## the gas-phase dissociative ionization e⁻ + MoO2(OiPr) → MoO(OiPr) + O⁺ + 2 e⁻
r²SCAN-D4//ωB97X-D3(BJ) results
remark: not checked against measurements
thermodynamic energy threshold E_thr at 0 K: 20.27 eV

## non-crystalline SiO₂ with 1 mol of OH per 6 mol of Si (simulation cell Si₃₆O₇₅H₆), one HCl molecule, at the bottleneck of one simulation cell, within a ring of 10 Si and 10 O, centered 0.68 Å from the nearest atom of the unperturbed glass, shortest contact H···O 1.56 Å
rev-vdW-DF2 on r²SCAN+rVV10 geometries results
remark: not checked against measurements; the glass is a bond-switching model; the top is approximate, as no saddle converged
E_TS − E_gas for permeation (TS: highest point of the easiest path through the glass, gas: free-gas reference state): 1.64 eV
diffusion barrier (highest point on the lowest-barrier path through the glass, relative to the lowest-energy site): 2.04 eV

## amorphous InGaZnO₄ with an O vacancy, quenched at a rate of 3 K/ps, E_F at the CBM, referenced to ½O₂
HISS results
remark: a learned potential made the glass; not checked against measurements
standard deviation over samples of the formation energy at the most stable site, charge +2: 0.16 eV
standard deviation over samples of the formation energy at the most stable site, charge 0: 0.22 eV

## loss of one Cl atom from adsorbed AlH(CH₃)Cl to the Al/Rh-terminated RhAl(110) surface, leaving AlH(CH₃)* and Cl*
optB88-vdW//rev-vdW-DF2 results
remark: this method puts whole depositions too far uphill; a bond is so stretched that an adsorbate may be little more than its pieces
reaction energy relative to isolated adsorbed species, without coadsorbate interactions: 0.12 eV

## bare cubic TaN(100), distorted, reaction Ru(dmpd)2 → C14H21Ru* + H* (by C-H scission, on the surface's metal atoms; Ru(dmpd)2 = bis(2,4-dimethylpentadienyl)ruthenium), supercell area 1.54 nm², p_gas = 10 Pa
transition-state theory on r²SCAN+rVV10 results
remark: this method missed its lab check on sticking probabilities; includes a rearrangement of the surface; its electronic state is in doubt; other bonds change too; the adsorbed molecule has a nearly broken bond; the ideal slab's distortion is peculiar to this cell
log10(net TOF / s⁻¹) at 150 °C, without competing reactions: 4.2
log10(net TOF / s⁻¹) at 250 °C, without competing reactions: 4.1
log10(net TOF / s⁻¹) at 350 °C, without competing reactions: 4.1
log10(net TOF / s⁻¹) at 450 °C, without competing reactions: 4.1

## electron-induced heterolytic cleavage TaCl₄(O₂CH) → TaCl₃(O₂CH)⁺ + Cl⁻ in the gas phase
ωB97M-V//ωB97X-D3(BJ) results
remark: not checked against measurements
thermodynamic energy threshold E_thr at 0 K: 7.29 eV

## bare TiN(100), reaction [C4H9S]* + Hf(NMe2)4 → NMe2* + [C4H9S]Hf(NMe2)3 (Hf(NMe2)4 = tetrakis(dimethylamido)hafnium) at a full inhibitor layer of butanethiol (bound by BuSH → C4H9S* + ½ H2; 5.6 per nm²), less one molecule per cell,, 1.78 nm² cell, gas at 10 Pa
transition-state theory on r²SCAN+rVV10 results
remark: not checked against measurements; from a constrained structure, not a true saddle; its electronic state is in doubt; the final products' energy is unknown; the reference layer relaxed to a lower form; with estimated vibrations
log10(net TOF / s⁻¹) at 150 °C, without competing reactions: -37.7
log10(net TOF / s⁻¹) at 250 °C, without competing reactions: -31.9
log10(net TOF / s⁻¹) at 350 °C, without competing reactions: -28.0

## 4H-silicon carbide in P6₃mc, tin atom occupying a carbon lattice site, 4H polytype, C(h) site, q = +1, 1 unpaired electron, no phonon-carrier scattering, defect concentration 1×10²⁰ cm⁻³, directionally averaged
PBEsol (partly with r²SCAN force constants) + T-matrix and Boltzmann transport results
remark: the same calculation in r2SCAN missed its lab check on dopants that give free carriers; the defect's scattering is probably a little low; leaves out scattering by the defect's spin or reorientation; rough, as its electronic state depends on the k-points; sensitive to a small gap between the defect's levels
lattice thermal conductivity (LTC) at T = 200 K: 164 W/(m·K)
lattice thermal conductivity (LTC) at T = 400 K: 92.6 W/(m·K)
lattice thermal conductivity (LTC) at T = 600 K: 68.8 W/(m·K)

## gas-phase dissociation α-terpinene → C7H9 (SMILES CC1=CC=[C]CC1) + iPr, parent molecule: 1-isopropyl-4-methyl-1,3-cyclohexadiene
ωB97M-V//ωB97X-D3(BJ) results
remark: not checked against measurements
energy required to break the bond at T = 0 K: 4.26 eV

## aqueous [Ce(C4H4O6)(H2O)6]⁺, dodecahedral, doublet, ligand bound by 2 carboxyl O, protonated at alcohol O ×2; ligand, in any protonation state: L-tartrate
ωB97M-V/SMD//B3LYP-D4 with no outer waters results
highest occupied molecular orbital (HOMO) energy: -8.999 eV
lowest unoccupied molecular orbital (LUMO) energy (state may be diffuse): 0.340 eV
solvation free energy (continuum model): -532.6 kJ/mol
electric dipole moment μ (centre-of-mass origin): 25.90 D

## free-standing (-111) slab of monoclinic (P21/c) ZrO₂ with 6 cation layers, bare, defects per 44 Å²: 2 Gd on Zr and 1 V_O, dopant position: middle layers
LDA on r²SCAN+rVV10 geometries results
remark: not checked against measurements
dopant solution energy (bixbyite Gd₂O₃ consumed, monoclinic ZrO₂ formed): 0.594 eV per Gd
size of the change in the vacuum-level discontinuity caused by doping: 0.41 eV

## zinc telluride in F-43m, rhenium atom occupying a zinc lattice site, μ_i = μ_i(pure element) for every species
r²SCAN+rVV10 with HSE06 band edges results
remark: not checked against measurements
defect formation enthalpy with the Fermi energy at midgap: 4.65 eV
ground-state defect charge for E_F − E_V = E_g/2: 0.00 e

## hydroxylated monoclinic HfO₂(001), with 7.6 bridging OH per nm², after replacing 5.7 OH per nm² by Br, 1.05 nm² slab cell
HSE06//r²SCAN+rVV10 results
vacuum-level shift ΔE_vac from the unmodified surface, with the slab-interior potential as reference: 1.49 eV

## bimolecular gas-phase abstraction step H + TaCl₅ → TaCl₄ + HCl
ωB97X-D3(BJ) results
Δ_rS(298 K, 1 bar): 56.9 J/(mol K)
zero-point vibrational energy contribution to the heat of reaction: 13.1 kJ/mol

## amorphous Ga-Zn oxide (Ga:Zn = 1:1), O atom (bonded to 2 Ga and 2 Zn; to 1 Ga and 2 Zn without the defect; 3.86 Å from the defect) at an O vacancy (charge +2; the missing O was bonded to 1 Ga and 3 Zn; nearest metals Ga at 2.1 Å, Zn at 2.2 Å, Zn at 2.2 Å, Zn at 2.2 Å and Ga at 3.0 Å)
HSE06 on r²SCAN geometries results
remark: such values missed their lab check; a learned potential made the glass; includes a lasting rearrangement of the glass
nuclear quadrupole coupling constant C_Q of ¹⁷O: -3.48 MHz

## exchange reaction NbCl₅(g) + SiH₂I₂(g) → NbCl₄I(g) + SiH₂ClI(g)
ωB97X-D3(BJ) results
d(Nb–I) of the new bond in the first product: 2.60 Å
Mayer bond index for the Nb-I bond formed in the first product: 1.27
q_Hirshfeld(Nb) in product 1: 0.68 e
distance between the newly bonded Si and Cl atoms in the second product: 2.04 Å
Mayer bond index for the Si-Cl bond formed in the second product: 1.18
Hirshfeld charge on Si in the second product: 0.30 e

## orthorhombic Hf0.5Zr0.5O2(100) on amorphous SiO2, O atom (bonded to 2 Zr at 2.03 to 2.09 Å and 1 Hf at 2.23 Å; 2.2 Å from the defect's centre; 2.8 Å into the orthorhombic Hf0.5Zr0.5O2 from the interface) at an O vacancy (charge +2; 1.8 Å into the orthorhombic Hf0.5Zr0.5O2 from the interface) in a stack
HSE06 ΔSCF results
remark: atoms' shifts narrowly missed their lab check; one small model of the interface; the alloy is an ordered stand-in
core-level O 1s binding-energy shift (relative to the mean line inside the orthorhombic Hf0.5Zr0.5O2 without the defect): 0.31 eV

## cubic boron arsenide, phosphorus at an interstitial site
r²SCAN results
remark: may be far off, from a poor partition
phosphorus Bader net charge at a total defect charge of +1: -0.23 e
phosphorus Bader net charge at a total defect charge of 0: -0.56 e
phosphorus Bader net charge at a total defect charge of -1: -0.66 e

## splitting of surface-bound SiH into adsorbed hydrogen and silicon atoms on Mo(111)
harmonic transition-state theory on r²SCAN+rVV10//rev-vdW-DF2 results
remark: the same calculation in rev-vdW-DF2 missed its lab check on barriers
log10 of the forward rate constant in s⁻¹ at 200 °C: 11.8
log10 of the forward rate constant in s⁻¹ at 300 °C: 12.1
log10 of the forward rate constant in s⁻¹ at 400 °C: 12.2
log10 of the reverse rate constant in s⁻¹ at 300 °C, per site at unit coverages: 7.4

## wurtzite AlN with silicon substituted on 6.25% of cation sites and a compensating cation-vacancy concentration of 2.08% of cation sites, (0001) film, biaxial strain ε = -1%, one Al₄₄Si₃N₄₈ quasirandom cell, no domain walls
DFT-LDA results
remark: not checked against measurements
33 component of the piezoelectric stress tensor e: 1.48 C/m²
31 component of the piezoelectric stress tensor e: -0.70 C/m²
15 component of the piezoelectric stress tensor e: -0.44 C/m²
e31,eff of a substrate-clamped thin film: -1.12 C/m²

## electron-induced heterolytic cleavage GaFI → GaF⁺ + I⁻ in the gas phase
CCSD(T)//ωB97X-D3(BJ) results
remark: not checked against measurements
thermodynamic energy threshold E_thr at 0 K: 8.33 eV

## Ti-doped m-HfO₂ (P21/c), 6.25 cat% Ti, fully relaxed, single Hf₃₀Ti₂O₆₄ SQS
HSE06 on r²SCAN+rVV10 geometries results
remark: not checked against measurements
energy difference from the polar Pca2_1 phase, E − E(Pca2_1): -73.5 meV per formula unit

## reaction Rh(C2H4)2(Cp)* → Rh(cyclo[CCHCHCHCH])(C2H4)2* + H* on Rh(111) precovered with 5.7 NH per nm², slab cell with a surface area of 1.57 nm²
r²SCAN+rVV10//rev-vdW-DF2 results
remark: the same calculation in rev-vdW-DF2 missed its lab check on clean surfaces' barriers; the slab's lower magnetic state isn't used; it binds differently on the clean surface
change in apparent activation energy relative to the clean surface, both measured from the gas phase: 0.81 eV

## non-crystalline In₂O₃, reaction In-O + H2O → In-OH + H-O of one molecule with one In-O bond, single site chosen for a low-energy TS and product: bond length 2.07 Å, In under attack bound to 5 O, departing O bound to 3 In with angles of 90° and 143° to that bond
r²SCAN+rVV10 results
remark: not checked against measurements; a learned potential made the glass; other bonds change too; the search is unsure in glasses with a metal
relative energy ΔE of the reactant complex (free gas + empty glass = 0): 0.13 eV

## gas-phase reaction Ni(EtCp)2 + HF → Ni(EtCp)F + EtCpH
r²SCAN-D4//PBE0-D3(BJ) results
remark: not checked against measurements; the saddle lies below the separated products; the barrier from the reactants' complex may be much higher
ΔH^‡ at 298 K for one step, referenced to isolated reactants: 35.5 kJ/mol

## doubly H-occupied O vacancy in amorphous indium gallium zinc oxide (In:Ga:Zn = 1:3:2)
HSE06 (relaxed in HSE06) results
remark: a learned potential made the glass; not checked against measurements
site-to-site SD of min. single-hop barrier (2 metal-bound H → H₂, charge 0): 0.16 eV
site-to-site variation (1σ) in the lowest single-hop activation barrier for 2 metal–H → metal–H + hydroxyl with net charge 0: 0.56 eV

## Ru2Al3 in I4/mmm, Al on Ru's site paired with one Ru vacancy
GGA-PBEsol results
remark: the same calculation in r2SCAN missed its lab check on diffusion in compounds; uses lower magnetic states in which it wasn't relaxed
effective defect formation energy in the stoichiometric compound at 300 °C: 3.56 eV

## amorphous In-Ga-Zn-O (In:Ga:Zn = 5:1:3), Zn atom (bonded to 4 O; to 5 O without the defect; 2.19 Å from the defect) at an O vacancy holding one H (charge +1; as H on metal; the missing O was bonded to 3 In and 1 Zn; nearest metals In at 2.0 Å, In at 2.2 Å, Zn at 2.2 Å, In at 2.7 Å and In at 3.5 Å)
r²SCAN results
remark: such values missed their lab check; a learned potential made the glass
zinc-67 quadrupolar coupling C_Q: 27.2 MHz
electric-field-gradient (EFG) asymmetry η: 0.68

## the reaction SiBr3N(CH3)2* → N(CH3)2* + SiBr3* on Si-terminated NbSi2(10-12)
RPBE//rev-vdW-DF2 results
remark: the reactant is unbound in this method, so this means little
transition-state energy relative to the adsorbed reactant: 1.34 eV

## (2×1)-reconstructed Si(100) surface with one H per dimer atom, to which 0.8 HF per nm² are then added, recoil ejection of SiHF from the surface, SiHF group with 2 Si–Si bonds to the solid and its Si at 1.34 Å below the outermost atom, launched as a whole along the outward normal, 1.18 nm² surface cell, T = 0 K
r²SCAN results
mean length of its Si-Si bonds to the surface (before the kick): 2.35 Å
Si-H bond length within the group (before the kick): 1.49 Å
Si-F bond length within the group (before the kick): 1.62 Å
Σq_Bader of the group before the kick: -0.14 e

## beta-silicon nitride, oxygen at an interstitial site paired with oxygen at an interstitial site, charge -1, spin 1/2, about C1 symmetry, nucleus: Si with 4 N at 1.72 to 1.75 Å, 2.65 Å from the atom with the most spin
r²SCAN on HSE06 geometries results
remark: the isotropic part lacks core polarization
²⁹Si isotropic hyperfine coupling constant: -56.7 MHz
anisotropic ²⁹Si hyperfine constant b (A∥ = a + 2b): -4.71 MHz

## Al atom occupying an Ni site in amorphous Ni₅₀Ta₅₀, mean value over the sites sampled
PBEsol on r²SCAN geometries results
remark: not checked against measurements; a learned potential made the glass; only 2 sites gave a value; sites were chosen for an easy hop of the host's atom
vacancy binding energy, E_b, with a neighbouring Ni vacancy (positive if attractive): -0.11 eV
migration barrier into a neighboring Ni vacancy: 1.62 eV